Simulation summary

formula; space group; case; functional; remark; transition level below conduction band (+3/+2) [eV]
ferroelectric lithium metaniobate; R3c; substitutional Hf impurity at the Li site; DFT-HSE06; "spin-orbit coupling matters here, and is left out; less sure for a partly filled d or f shell; the host's gap is unsure"; 0.81